DFT results

When breakdown of CH3C(C)(CH3)NH2 already adsorbed on molybdenum (110) into CH3C(C)CH3* and NH2* is calculated with harmonic transition-state theory on rev-vdW-DF2 (remark: this method missed its lab check on barriers), the log10 k_f(200 °C) in s⁻¹ is 7.4, the log10 k_f(300 °C) in s⁻¹ is 8.4, the log10 k_f(400 °C) in s⁻¹ is 9.2 and the log10 of the reverse rate coefficient in s⁻¹ per surface site at 300 °C, for unit coverages of the reacting species is 1.1.
When the reaction SiF2N(CH3)2* → N(CH3)2* + SiF2* on Ni-terminated δ-Ni2Si(100) (axes b < a < c) is calculated with harmonic transition-state theory on r²SCAN+rVV10//rev-vdW-DF2 (remark: the same calculation in rev-vdW-DF2 missed its lab check on barriers), the log10 k_f(200 °C) in s⁻¹ is -0.7, the log10 k_f(300 °C) in s⁻¹ is 1.8 and the log10 k_f(400 °C) in s⁻¹ is 3.6.
We ran harmonic transition-state theory on optB88-vdW//rev-vdW-DF2 on the reaction SiHBr3* → SiHBr2* + Br* on Si-terminated C49-TiSi2(021) (axes a < c < b) (remark: the same calculation in rev-vdW-DF2 missed its lab check on barriers; the saddle is mainly another motion than the bond's breaking; further bonds break past the saddle) and found that its log10 k_f(200 °C) in s⁻¹ is 10.4, its log10 k_f(300 °C) in s⁻¹ is 10.7, its log10 k_f(400 °C) in s⁻¹ is 11.0, its log10 of the reverse rate coefficient in s⁻¹ per surface site at 300 °C, for unit coverages of the reacting species is -0.4 and its log10 of the reactive uptake coefficient per gas-surface collision at T = 300 °C is -1.8.
When SiCl3I(a) → SiCl3(a) + I(a) on the Si-terminated (10-12) face of TaSi2 is calculated with harmonic transition-state theory on optB88-vdW//rev-vdW-DF2 (remark: the same calculation in rev-vdW-DF2 missed its lab check on barriers), the log10 k_f(200 °C) in s⁻¹ is 9.6, the log10 k_f(300 °C) in s⁻¹ is 10.2, the log10 k_f(400 °C) in s⁻¹ is 10.6 and the log10 of the reactive uptake coefficient per gas-surface collision at T = 300 °C is -1.7.
When the elementary step Mo(NH2)(HF)F* → Mo(NH2)F* + HF* on the Mo/N termination of β-Mo2N(001) is calculated with harmonic transition-state theory on optB88-vdW//rev-vdW-DF2 (remark: the same calculation in rev-vdW-DF2 missed its lab check on barriers), the log10 k_f(200 °C) in s⁻¹ is 12.0, the log10 k_f(300 °C) in s⁻¹ is 12.1, the log10 k_f(400 °C) in s⁻¹ is 12.3 and the log10 of the reverse rate coefficient in s⁻¹ per surface site at 300 °C, for unit coverages of the reacting species is 12.0.
We ran harmonic transition-state theory on RPBE//rev-vdW-DF2 on the dissociation of adsorbed CH3C(CH)OH into adsorbed CH3C(C)OH and H on Ir(211) and found that its log10 k_f(200 °C) in s⁻¹ is 5.3, its log10 k_f(300 °C) in s⁻¹ is 6.6, its log10 k_f(400 °C) in s⁻¹ is 7.6 and its log10 of the reverse rate coefficient in s⁻¹ per surface site at 300 °C, for unit coverages of the reacting species is 4.4.
We ran harmonic transition-state theory on optB88-vdW//rev-vdW-DF2 on the reaction HiPr-amd* → iPr-amd* + H* on Co/Si-terminated CoSi2(110) (HiPr-amd: N,N'-diisopropylacetamidine, iPr-amd: N,N'-diisopropylacetamidinate) (remark: the same calculation in rev-vdW-DF2 missed its lab check on barriers) and found that its log10 k_f(200 °C) in s⁻¹ is 6.3, its log10 k_f(300 °C) in s⁻¹ is 7.6, its log10 k_f(400 °C) in s⁻¹ is 8.5, its log10 of the reverse rate coefficient in s⁻¹ per surface site at 300 °C, for unit coverages of the reacting species is 5.0 and its log10 of the reactive uptake coefficient per gas-surface collision at T = 300 °C is 0.0.
We ran harmonic transition-state theory on RPBE//rev-vdW-DF2 on the reaction Ni(Me-amd)2* + H* → Ni(Me-amd)* + HMe-amd* on Al/Ni-terminated NiAl(110) (HMe-amd: N,N'-dimethylacetamidine, Me-amd: N,N'-dimethylacetamidinate) (remark: the saddle is only one stage's, and another may be higher; DFT didn't follow the whole path) and found that its common logarithm of the rate constant of the forward reaction in s⁻¹ per site, at 200 °C and unit coverages is -2.2, its common logarithm of the rate constant of the forward reaction in s⁻¹ per site, at 300 °C and unit coverages is 0.4, its common logarithm of the rate constant of the forward reaction in s⁻¹ per site, at 400 °C and unit coverages is 2.1 and its log10 of the reverse rate coefficient in s⁻¹ per surface site at 300 °C, for unit coverages of the reacting species is 4.4.
When the reaction Ta(N(CH3)2)2* → Ta(CH3NCH2)(N(CH3)2)* + H* on Al-terminated Al3Ta(110) is calculated with harmonic transition-state theory on r²SCAN+rVV10//rev-vdW-DF2 (remark: the same calculation in rev-vdW-DF2 missed its lab check on barriers; the barrier may be too low, as DFT didn't follow the whole path), the log10 k_f(200 °C) in s⁻¹ is 10.9, the log10 k_f(300 °C) in s⁻¹ is 11.2, the log10 k_f(400 °C) in s⁻¹ is 11.3 and the log10 of the reverse rate coefficient in s⁻¹ per surface site at 300 °C, for unit coverages of the reacting species is 10.2.
We ran harmonic transition-state theory on RPBE//rev-vdW-DF2 on the reaction Ru(chd)(CO)3* → Ru(chd)(CO)2* + CO* on Ru(0001) precovered with 3.8 NH per nm² (1.59 nm² cell, chd: 1,3-cyclohexadiene) (remark: may be too fast, as any rise to the separated fragments isn't counted) and found that its log10 k_f(200 °C) in s⁻¹ is 12.8, its log10 k_f(300 °C) in s⁻¹ is 12.9, its log10 k_f(400 °C) in s⁻¹ is 12.9 and its log₁₀ of the reaction probability per gas-surface collision at 300 °C, without blocking by the layer is -2.9.
We ran harmonic transition-state theory on r²SCAN+rVV10//rev-vdW-DF2 on the reaction Ta(N(CH3)2)2(NH3)* → Ta(N(CH3)2)2* + NH3* on N-terminated ε-TaN(10-11) (remark: the same calculation in rev-vdW-DF2 missed its lab check on barriers) and found that its log10 k_f(200 °C) in s⁻¹ is 5.9, its log10 k_f(300 °C) in s⁻¹ is 7.4, its log10 k_f(400 °C) in s⁻¹ is 8.5 and its log10 of the reverse rate coefficient in s⁻¹ per surface site at 300 °C, for unit coverages of the reacting species is 1.0.
When the reaction C2H4* → 2 CH2* on Si-terminated IrSi(011) (axes b < a < c) is calculated with harmonic transition-state theory on RPBE//rev-vdW-DF2, the log10 k_f(200 °C) in s⁻¹ is -3.1, the log10 k_f(300 °C) in s⁻¹ is -0.3, the log10 k_f(400 °C) in s⁻¹ is 1.7, the log10 of the reverse rate coefficient in s⁻¹ per surface site at 300 °C, for unit coverages of the reacting species is 2.8 and the log10 of the reactive uptake coefficient per gas-surface collision at T = 300 °C is -13.7.
When the reaction Al(CH3CH(CH3)O)I* → AlI* + CH3CH(CH3)O* on Al-terminated Al3Ti(110) is calculated with harmonic transition-state theory on r²SCAN+rVV10//rev-vdW-DF2 (remark: the same calculation in rev-vdW-DF2 missed its lab check on barriers; the saddle has no imaginary mode on a rigid slab), the log10 k_f(200 °C) in s⁻¹ is 3.4, the log10 k_f(300 °C) in s⁻¹ is 5.0, the log10 k_f(400 °C) in s⁻¹ is 6.1 and the log10 of the reverse rate coefficient in s⁻¹ per surface site at 300 °C, for unit coverages of the reacting species is 9.5.
When the surface step SiIOH(ads) → OH(ads) + SiI(ads) on CsCl-structured RuSi(110) with mixed Ru/Si termination is calculated with harmonic transition-state theory on optB88-vdW//rev-vdW-DF2 (remark: the same calculation in rev-vdW-DF2 missed its lab check on barriers; the saddle has no imaginary mode on a rigid slab), the log10 k_f(200 °C) in s⁻¹ is 2.1, the log10 k_f(300 °C) in s⁻¹ is 3.8, the log10 k_f(400 °C) in s⁻¹ is 5.0 and the log10 of the reverse rate coefficient in s⁻¹ per surface site at 300 °C, for unit coverages of the reacting species is 9.2.
We ran harmonic transition-state theory on optB88-vdW//rev-vdW-DF2 on RhCl(CO)2* → RhCl(CO)* + CO* on Rh(111) precovered with 3.0 Cl atoms/nm² (1.01 nm² cell) (remark: the same calculation in rev-vdW-DF2 missed its lab check on clean surfaces' barriers) and found that its log10 k_f(200 °C) in s⁻¹ is 11.9, its log10 k_f(300 °C) in s⁻¹ is 12.1, its log10 k_f(400 °C) in s⁻¹ is 12.2, its log10 of the reverse rate coefficient in s⁻¹ per surface site at 300 °C, for unit coverages of the reacting species is 7.8 and its log₁₀ of the reaction probability per gas-surface collision at 300 °C, without blocking by the layer is 0.0.
We ran harmonic transition-state theory on optB88-vdW//rev-vdW-DF2 on the reaction CHCCH* → CHC* + CH* on N/Ti-terminated TiN(100) (remark: the same calculation in rev-vdW-DF2 missed its lab check on barriers) and found that its log10 k_f(200 °C) in s⁻¹ is -9.4, its log10 k_f(300 °C) in s⁻¹ is -5.5, its log10 k_f(400 °C) in s⁻¹ is -2.7 and its log10 of the reverse rate coefficient in s⁻¹ per surface site at 300 °C, for unit coverages of the reacting species is 4.9.
We ran harmonic transition-state theory on r²SCAN+rVV10//rev-vdW-DF2 on the reaction Hf(HCl)NCl2* → HfNCl2* + HCl* on Hf/N-terminated HfN(100) (remark: the same calculation in rev-vdW-DF2 missed its lab check on barriers; freeing the products takes more than this barrier; a reactant or product has no intact minimum) and found that its log10 k_f(200 °C) in s⁻¹ is 11.4, its log10 k_f(300 °C) in s⁻¹ is 11.6 and its log10 k_f(400 °C) in s⁻¹ is 11.7.
When the surface reaction RhCl(CO)2(ads) + H(ads) → Rh(CO)2(ads) + HCl(ads) on the Si-terminated (011) surface of MnP-type RhSi (lattice parameters b < a < c) is calculated with harmonic transition-state theory on r²SCAN+rVV10//rev-vdW-DF2 (remark: the same calculation in rev-vdW-DF2 missed its lab check on barriers), the common logarithm of the rate constant of the forward reaction in s⁻¹ per site, at 200 °C and unit coverages is -1.2, the common logarithm of the rate constant of the forward reaction in s⁻¹ per site, at 300 °C and unit coverages is 1.6, the common logarithm of the rate constant of the forward reaction in s⁻¹ per site, at 400 °C and unit coverages is 3.6 and the log10 of the reverse rate coefficient in s⁻¹ per surface site at 300 °C, for unit coverages of the reacting species is 6.4.
When the reaction SiCl2* → SiCl* + Cl* on Si-terminated ZrSi2(021) (axes c < a < b) is calculated with harmonic transition-state theory on r²SCAN+rVV10//rev-vdW-DF2 (remark: the same calculation in rev-vdW-DF2 missed its lab check on barriers; the saddle is mainly another motion than the bond's breaking), the log10 k_f(200 °C) in s⁻¹ is 8.7, the log10 k_f(300 °C) in s⁻¹ is 9.3, the log10 k_f(400 °C) in s⁻¹ is 9.8, the log10 of the reverse rate coefficient in s⁻¹ per surface site at 300 °C, for unit coverages of the reacting species is 1.7 and the log10 of the reactive uptake coefficient per gas-surface collision at T = 300 °C is 0.0.
When the reaction COH* → OH* + C* on Ni/Si-terminated NiSi(111) is calculated with harmonic transition-state theory on optB88-vdW//rev-vdW-DF2 (remark: the same calculation in rev-vdW-DF2 missed its lab check on barriers), the log10 k_f(200 °C) in s⁻¹ is 9.8, the log10 k_f(300 °C) in s⁻¹ is 10.3 and the log10 k_f(400 °C) in s⁻¹ is 10.6.
We ran harmonic transition-state theory on rev-vdW-DF2 on *SiF2N(CH3)2 → *N(CH3)2 + *SiF2 on the Si-terminated (10-12) facet of NbSi2 (remark: this method missed its lab check on barriers) and found that its log10 k_f(200 °C) in s⁻¹ is 3.4, its log10 k_f(300 °C) in s⁻¹ is 5.2, its log10 k_f(400 °C) in s⁻¹ is 6.5 and its log10 of the reverse rate coefficient in s⁻¹ per surface site at 300 °C, for unit coverages of the reacting species is 7.5.
When CH3CH2CH(a) → CH3CH2C(a) + H(a) on the Al-terminated (100) face of RuAl is calculated with harmonic transition-state theory on optB88-vdW//rev-vdW-DF2 (remark: the same calculation in rev-vdW-DF2 missed its lab check on barriers), the log10 k_f(200 °C) in s⁻¹ is -2.0, the log10 k_f(300 °C) in s⁻¹ is 0.6, the log10 k_f(400 °C) in s⁻¹ is 2.4 and the log10 of the reverse rate coefficient in s⁻¹ per surface site at 300 °C, for unit coverages of the reacting species is 5.7.
When CH3OH* → CH3* + OH* on Si-terminated tetragonal MoSi2(112) is calculated with harmonic transition-state theory on r²SCAN+rVV10//rev-vdW-DF2 (remark: the same calculation in rev-vdW-DF2 missed its lab check on barriers), the log10 k_f(200 °C) in s⁻¹ is 6.1, the log10 k_f(300 °C) in s⁻¹ is 7.6, the log10 k_f(400 °C) in s⁻¹ is 8.6, the log10 of the reverse rate coefficient in s⁻¹ per surface site at 300 °C, for unit coverages of the reacting species is -14.0 and the log10 of the reactive uptake coefficient per gas-surface collision at T = 300 °C is -1.9.
When AlH(CH3)* → AlH* + CH3* on Al-terminated θ-CuAl2(001) is calculated with harmonic transition-state theory on RPBE//rev-vdW-DF2, the log10 k_f(200 °C) in s⁻¹ is 5.3, the log10 k_f(300 °C) in s⁻¹ is 6.5, the log10 k_f(400 °C) in s⁻¹ is 7.3 and the log10 of the reverse rate coefficient in s⁻¹ per surface site at 300 °C, for unit coverages of the reacting species is 8.2.